We ran PBEsol with a finer k-mesh on r2SCAN+rVV10 geometries on a short-circuited Mo(110)/wurtzite Ga$_{0.67}$Sc$_{0.33}$N(0001)/Mo(110) capacitor (8 cation planes thick, ordered alloy with zigzag chains of the rarer cation, bcc Mo strained to fit the film, single domain) (remark: the same calculation in r2SCAN+rVV10 missed its lab check; the electrode is strained by up to 5.2%; an interface reacted; includes any change in the interface's bonding) and found that its change in electron barrier height on polarisation reversal (pointing away from the electrode minus towards it) is -0.09 eV.
When the magnesium–zirconium complex (MgAl–ZrAl) in α-Al$_{2}$O$_{3}$ in R-3c, No. 167 (charge -1, spin 1/2, about C1 symmetry, nucleus: Al with 6 O at 1.80 to 2.00 Å, 3.27 Å from the atom with the most spin) is calculated with r2SCAN on HSE06 geometries, the ²⁷Al quadrupolar coupling constant is -4.26 MHz and the net unpaired spin inside the atomic Voronoi polyhedron is 0.006 electrons.
We ran DFT-r2SCAN on an O atom (bonded to 2 In and 1 Ga; 3.28 Å from the defect) at an O vacancy (charge 0; the missing O was bonded to 2 In, 1 Ga and 1 Zn; nearest metals Zn at 1.7 Å, Ga at 1.7 Å, In at 2.4 Å, In at 2.4 Å and Ga at 3.3 Å) in amorphous mixed oxide of indium, gallium and zinc in the atomic proportions 4:1:1 (remark: such values missed their lab check; a learned potential made the glass) and found that its C_Q (e²qQ/h) of ¹⁷O is 5.72 MHz and its electric field gradient asymmetry parameter is 0.16.
When one N atom replacing one O atom in amorphous Ga-Zn oxide (Ga:Zn atomic ratio 2:1) (mean over sites) is calculated with DFT-r2SCAN (remark: a learned potential made the glass; not checked against measurements, and a related check on crystals missed; a single hole may be bound too weakly), the effective correlation energy U is 0.36 eV.
We ran r2SCAN+rVV10 on C_N(inner) in freestanding 1L MoSi$_{2}$N$_{4}$ and found that its most stable charge state for E$_{F}$ at midgap is -1 e.
We ran HSE06 on r2SCAN+rVV10 geometries on an α-In$_{2}$Se$_{3}$-type monolayer of Al$_{2}$SSe$_{2}$ (S-Al-Se-Al-Se from the bottom) (the polar form is the one with its fourfold metal below, in a form with sixfold metals and the middle anion centred (AbCaB), on the polar form's lattice) (remark: not checked against measurements) and found that its energy relative to the polar phase is 227.92 meV per 5-atom cell.
We ran RPBE on r2SCAN geometries on vacancy-mediated migration of cadmium in V$_{2}$AlC in P6$_{3}$/mmc, No. 194 (on Al's site, paired with a vacancy of Al) (remark: not checked against measurements) and found that its binding energy of the solute–vacancy pair (positive values mean binding) is 0.04 eV.
We ran DFT-PBEsol on zinc-doped zinc blende BeO, 8.33 at.% on the cation sublattice (stress-free, one quasi-random Be44Zn4O48 cell) (remark: the same calculation in HSE06 missed its lab check) and found that its calculated energy gap (counting any defect levels) is 5.31 eV.
We ran DFT-r2SCAN on the (-111) twin boundary in monoclinic HfO$_{2}$ with Al substituted on a Hf site (substituting on the most open Hf site, charge -1, one solute atom per 1.32 nm²) (remark: not checked against measurements; no finite-size charge correction; the two grains differ in potential) and found that its segregation energy E$_{seg}$ (zero: solute substituting in bulk HfO$_{2}$, negative: bound) is -0.55 eV.
When an O atom (bonded to 4 Zn at 1.90 to 2.09 Å) in amorphous In-Ga-Zn oxide (In:Ga:Zn = 1:1:4) (defect-free, quenched sample 5) is calculated with r2SCAN with semicore states (remark: such values missed their lab check; a learned potential made the glass), the C_Q (e²qQ/h) of ¹⁷O is -2.27 MHz.
We ran PBEsol ΔSCF on r2SCAN+rVV10 geometries on a surface Cu atom (bonded to 8 Cu, and to C and Al of the adsorbate; 0.2 Å above the adsorbate-free surface's top heavy atom) beside the adsorbed product of the step AlMe3 → AlMe2* + Me* on uncovered (100) face of copper (coverage 0.99 per nm²) (remark: its lab check passed, but had no case like this; the product may have lower forms) and found that its Cu 2p3/2 BE (vs. E$_{F}$, one-point calibration to experiment) is 932.70 eV and its copper 2p3/2 core-electron binding energy shift (ΔCEBE) from the same level in the substrate is -0.11 eV.
When [Pb(SO$_{4}$)$_{2}$(H$_{2}$O)$_{4}$]²⁻ in aqueous solution (octahedral, singlet, ligand bound by 2 sulfuryl O; ligand, in any protonation state: sulfate) is calculated with B3LYP-D4/C-PCM with 12 explicit outer waters, the average Pb–O bond length to the ligand's sulfuryl O atoms is 2.506 Å, the mean Pb–O(aqua) distance is 2.716 Å, the number of H-bonds donated to outer-shell waters is 4 and the total number of HBs accepted from the outer solvating waters is 12.
When the reaction TiCpCl2* → TiCl2* + (Cp)* on Si/Ti-terminated Ti5Si3(0001) is calculated with harmonic transition-state theory on rev-vdW-DF2 (remark: this method missed its lab check on barriers; the program warned about an electronic state), the log10 k$_{b}$ (s⁻¹ per site, unit coverages) at 300 °C is 8.9.
We ran PBEsol on rescaled r2SCAN geometries on a free-standing [100] nanowire (d = 0.94 nm) of Al$_{3}$Zr in I4/mmm, No. 139 (D023 structure, 16 atoms per repeat, as Al12Zr4) (remark: its moments gain little, and may vanish with more k-points) and found that its maximum magnetic moment per atomic site is 0.07 μB, its minimum local magnetic moment (negative if antiparallel to the largest) is 0.00 μB and its summed site magnetic moments Σm_i per 16-atom cell is 0.22 μB.
We ran HSE06 ΔSCF on r2SCAN+rVV10 geometries on a C atom (in C8H24N4Ta; bonded to 3 H and N; C-N 1.47 Å; one of 6 alike) of the adsorbed product of the step Ta(NMe2)5 → Ta(NMe2)4* + NMe2* on TiO$_{2}$(101) (anatase, clean surface) (coverage 0.86 per nm²) (remark: not checked against measurements; the product may have lower forms) and found that its C 1s XPS binding-energy shift relative to C bonded to 3 H and N in gas-phase pentakis(dimethylamino)tantalum is 0.12 eV.
We ran DFT-r2SCAN on Mn at the Σ3(110) twist GB in bcc Mo (substituting for Mo, 2.37 solute atoms per nm²) and found that its minimum Mn-Mo internuclear distance is 2.68 Å, its Bader charge of the Mn solute is 0.21 e and its dilation normal to the GB plane relative to the clean GB is -0.04 Å.
When Co on La's site in hexagonal La2O3 in P-3m1 (net spin 3 μB at charge -1 and 2 μB at charge -2, in a metastable form at charge -1) is calculated with DFT-HSE06 (remark: it has rearranged away from the named sites), the mass-weighted atomic displacement between the relaxed -1 and -2 charge states is 3.21 amu^½ Å and the maximum displacement of any atom between the q = -1 and q = -2 geometries is 0.26 Å.
When N$_{2}$H$_{4}$ adsorbate on Ru(0001) predosed with 1.3 hfac per square nanometre (1.59 nm² cell, hfac: hexafluoroacetylacetonate) is calculated with optB88-vdW//rev-vdW-DF2 (remark: the same calculation in rev-vdW-DF2 missed its lab check on clean surfaces), the adsorption energy ΔE$_{ads}$ (exothermic negative) is -2.46 eV.
When a gain peak (mostly the antisymmetric C-H stretch of CH3 bonded to C) in the infrared difference spectrum (after less before, reacting groups only, field normal to the surface, 20 cm-1 line width) of the step ZnEt* → Zn* + Et* (earlier: ZnEt2 dissociates at its bond to Et) on uncovered (111) face of iridium (1.0 nm² cell) is calculated with r2SCAN+rVV10 (remark: not checked against measurements; noisy force constants; the product may have lower forms), the gain in integrated IR intensity per cell, taken as that of one line of matching height is 18 km/mol.
We ran binary-encounter-Bethe (BEB) theory on Hartree-Fock orbitals with an ωB97M-V threshold on gaseous SeO2Cl (name: chlorodioxoselenium) (remark: this method missed its lab check; its ionization threshold is unsure) and found that its peak electron-impact total ionization cross section (TICS) is 8.19 Å².
We ran DFT-HSE06 on an O vacancy near the interface of amorphous La2O3 on amorphous SiO2 (3.3 Å into the amorphous SiO2 from interface 2, at a site bonded to 2 Si) (remark: one site in one model) and found that its total spin magnetisation in charge state 0 is 0.00 μB and its minimum Si–Si distance across the vacancy (q = 0) is 2.38 Å.
We ran binary-encounter-Bethe (BEB) theory on Hartree-Fock orbitals with an ωB97M-V threshold on gaseous Ga(NEtMe)3 (name: tris(ethylmethylamido)gallium) (remark: this method missed its lab check) and found that its peak electron-impact total ionization cross section (TICS) is 33.4 Å².
We ran r2SCAN+rVV10//rev-vdW-DF2 on SiHI2 adsorbed on Ni-terminated δ-Ni2Si(100) (axes b < a < c) precovered with 2.9 CH2CHCH2 per nm² (1.05 nm² cell) (remark: the same calculation in rev-vdW-DF2 missed its lab check on clean surfaces; the layer rearranges into a higher form than its reference, and a lower one may exist; an adsorbed state may be short-lived) and found that its change in E$_{ads}$ with respect to the pristine surface (positive = less strongly bound) is 1.13 eV.
When Co in P63/mmc (in tension along [10-11], other stresses relaxed) is calculated with DFT-PBEsol, the Young's modulus E in the linear elastic regime is 297 GPa.